We ran r2SCAN+rVV10 on C10H10N2NaO4ReS2 [P-1] and found that its mean atoms-in-molecules (AIM) basin volume for Na is 8.7 Å3, its mean atoms-in-molecules (AIM) basin volume for Re is 13.9 Å3, its mean atoms-in-molecules (AIM) basin volume for C is 9.1 Å3, its mean atoms-in-molecules (AIM) basin volume for O is 17.7 Å3, its mean atoms-in-molecules (AIM) basin volume for N is 12.2 Å3 and its mean atoms-in-molecules (AIM) basin volume for H is 5.3 Å3.
When Sr3Al3Si2 (strontium aluminum silicide) [Cmcm] is calculated with r2SCAN, the mean atoms-in-molecules (AIM) basin volume for Sr is 21.2 Å3, the mean atoms-in-molecules (AIM) basin volume for Al is 22.7 Å3 and the mean atoms-in-molecules (AIM) basin volume for Si is 39.0 Å3.
We ran r2SCAN on intermetallic V3NiGa4 [Pmn21] and found that its mean atoms-in-molecules (AIM) basin volume for V is 11.7 Å3, its mean atoms-in-molecules (AIM) basin volume for Ni is 13.9 Å3 and its mean atoms-in-molecules (AIM) basin volume for Ga is 15.5 Å3.
When MnTeS [F-43m] is calculated with r2SCAN, the mean atoms-in-molecules (AIM) basin volume for Mn is 10.6 Å3, the mean atoms-in-molecules (AIM) basin volume for Te is 32.6 Å3 and the mean atoms-in-molecules (AIM) basin volume for S is 26.3 Å3.
When intermetallic Co13Zn3 [Amm2] is calculated with r2SCAN, the mean atoms-in-molecules (AIM) basin volume for Co is 11.3 Å3 and the mean atoms-in-molecules (AIM) basin volume for Zn is 11.6 Å3.
When SrMn2Sb2 [P-3m1] is calculated with r2SCAN+rVV10, the mean atoms-in-molecules (AIM) basin volume for Sr is 20.4 Å3, the mean atoms-in-molecules (AIM) basin volume for Mn is 17.2 Å3 and the mean atoms-in-molecules (AIM) basin volume for Sb is 42.0 Å3.
We ran r2SCAN on ZrNiSiP [P4/nmm] and found that its mean atoms-in-molecules (AIM) basin volume for Zr is 13.3 Å3, its mean atoms-in-molecules (AIM) basin volume for Ni is 10.5 Å3, its mean atoms-in-molecules (AIM) basin volume for Si is 17.9 Å3 and its mean atoms-in-molecules (AIM) basin volume for P is 17.1 Å3.
When Bi2ZnSe4 (bismuth zinc selenide) [C2/m] is calculated with r2SCAN+rVV10, the mean atoms-in-molecules (AIM) basin volume for Bi is 24.3 Å3, the mean atoms-in-molecules (AIM) basin volume for Zn is 13.1 Å3 and the mean atoms-in-molecules (AIM) basin volume for Se is 30.2 Å3.
When CuTeSeCl [P21/c] is calculated with r2SCAN+rVV10, the mean atoms-in-molecules (AIM) basin volume for Cu is 14.6 Å3, the mean atoms-in-molecules (AIM) basin volume for Te is 30.1 Å3, the mean atoms-in-molecules (AIM) basin volume for Se is 28.6 Å3 and the mean atoms-in-molecules (AIM) basin volume for Cl is 26.5 Å3.
We ran r2SCAN on NaAu(NO3)4 [P21/c] and found that its mean atoms-in-molecules (AIM) basin volume for Na is 9.5 Å3, its mean atoms-in-molecules (AIM) basin volume for Au is 18.3 Å3, its mean atoms-in-molecules (AIM) basin volume for N is 5.8 Å3 and its mean atoms-in-molecules (AIM) basin volume for O is 15.3 Å3.
When Y3Se2S [Immm] is calculated with r2SCAN, the mean atoms-in-molecules (AIM) basin volume for Y is 15.9 Å3, the mean atoms-in-molecules (AIM) basin volume for Se is 31.2 Å3 and the mean atoms-in-molecules (AIM) basin volume for S is 27.8 Å3.
We ran r2SCAN on EuReO4 [Cmcm] and found that its mean atoms-in-molecules (AIM) basin volume for Eu is 17.3 Å3, its mean atoms-in-molecules (AIM) basin volume for Re is 9.8 Å3 and its mean atoms-in-molecules (AIM) basin volume for O is 13.3 Å3.
When C12H10N2O3 [P-1] is calculated with r2SCAN+rVV10, the mean atoms-in-molecules (AIM) basin volume for C is 9.9 Å3, the mean atoms-in-molecules (AIM) basin volume for H is 6.3 Å3, the mean atoms-in-molecules (AIM) basin volume for O is 15.1 Å3 and the mean atoms-in-molecules (AIM) basin volume for N is 11.0 Å3.
We ran r2SCAN+rVV10 on Nb4Te17I4 [C2/c] and found that its mean atoms-in-molecules (AIM) basin volume for Nb is 14.7 Å3, its mean atoms-in-molecules (AIM) basin volume for Te is 36.3 Å3 and its mean atoms-in-molecules (AIM) basin volume for I is 46.8 Å3.
When Pu2O5 (plutonium oxide) [C2/c] is calculated with r2SCAN+U, the mean atoms-in-molecules (AIM) basin volume for Pu is 15.7 Å3 and the mean atoms-in-molecules (AIM) basin volume for O is 16.2 Å3.
When intermetallic Ag4AuIn [C2/m] is calculated with r2SCAN, the mean atoms-in-molecules (AIM) basin volume for Ag is 17.4 Å3, the mean atoms-in-molecules (AIM) basin volume for Au is 20.7 Å3 and the mean atoms-in-molecules (AIM) basin volume for In is 17.5 Å3.
We ran r2SCAN on LaCo4Ge6 (lanthanum cobalt germanide) [I-42m] and found that its mean atoms-in-molecules (AIM) basin volume for La is 19.4 Å3, its mean atoms-in-molecules (AIM) basin volume for Co is 12.4 Å3 and its mean atoms-in-molecules (AIM) basin volume for Ge is 17.1 Å3.
We ran r2SCAN+rVV10 on CsAc2AgS4 [Cmcm] and found that its mean atoms-in-molecules (AIM) basin volume for Cs is 37.0 Å3, its mean atoms-in-molecules (AIM) basin volume for Ag is 21.2 Å3, its mean atoms-in-molecules (AIM) basin volume for Ac is 25.1 Å3 and its mean atoms-in-molecules (AIM) basin volume for S is 33.3 Å3.
We ran r2SCAN on Y2Zn3Ga5 [Ibam] and found that its mean atoms-in-molecules (AIM) basin volume for Y is 16.8 Å3, its mean atoms-in-molecules (AIM) basin volume for Zn is 17.1 Å3 and its mean atoms-in-molecules (AIM) basin volume for Ga is 19.2 Å3.
When Y3RhPt2InGe2 [Amm2] is calculated with r2SCAN, the mean atoms-in-molecules (AIM) basin volume for Y is 14.6 Å3, the mean atoms-in-molecules (AIM) basin volume for Rh is 20.5 Å3, the mean atoms-in-molecules (AIM) basin volume for Pt is 26.9 Å3, the mean atoms-in-molecules (AIM) basin volume for In is 21.4 Å3 and the mean atoms-in-molecules (AIM) basin volume for Ge is 20.0 Å3.
We ran r2SCAN on La3ZnSi2 (lanthanum zinc silicide) [Pnma] and found that its mean atoms-in-molecules (AIM) basin volume for La is 26.1 Å3, its mean atoms-in-molecules (AIM) basin volume for Zn is 20.0 Å3 and its mean atoms-in-molecules (AIM) basin volume for Si is 30.8 Å3.
When Y5Ge2Sb [I4/mcm] is calculated with r2SCAN, the mean atoms-in-molecules (AIM) basin volume for Y is 19.3 Å3, the mean atoms-in-molecules (AIM) basin volume for Ge is 32.9 Å3 and the mean atoms-in-molecules (AIM) basin volume for Sb is 44.3 Å3.
When copper gallium oxide (CuGaO2) [I-42d] is calculated with r2SCAN, the mean atoms-in-molecules (AIM) basin volume for Cu is 13.1 Å3, the mean atoms-in-molecules (AIM) basin volume for Ga is 8.6 Å3 and the mean atoms-in-molecules (AIM) basin volume for O is 12.6 Å3.
When Cs3BaSr2Cl9 (cesium barium strontium chloride) [P-3m1] is calculated with r2SCAN+rVV10, the mean atoms-in-molecules (AIM) basin volume for Cs is 43.3 Å3, the mean atoms-in-molecules (AIM) basin volume for Ba is 26.7 Å3, the mean atoms-in-molecules (AIM) basin volume for Sr is 17.8 Å3 and the mean atoms-in-molecules (AIM) basin volume for Cl is 38.7 Å3.